Simulation summary

tetragonal Cl1 O4 Sb2 Y1 in P4/mmm | DFT (r2SCAN) | E_form -2.21 eV/atom
rhombohedral C1 Hf2 In2 in R-3m | RPA@r2SCAN | E_form -0.56 eV/atom
hexagonal Ga3 Pd1 Sn2 Zn3 in P-62m | AM05 (remark: doubtful: it includes the strain energy of another functional's geometry) | E_form -0.06 eV/atom
cubic Rh1 Ta1 W2 in Fm-3m | DFT (r2SCAN) | E_form 0.21 eV/atom